MnTlBr3 (space group Pm-3m), lattice fixed to that of TlMnCl3 / DFT-r2SCAN (remark: doubtful) / mean electron mass: 0.43 m_e